Calculated properties

We ran r2SCAN on Nb2Ru3Zr in Cmmm, no. 65 and found that its mean Bader basin volume V_Bader of Zr is 12.4 Å³, its mean Bader basin volume V_Bader of Nb is 13.7 Å³ and its mean Bader basin volume V_Bader of Ru is 19.2 Å³.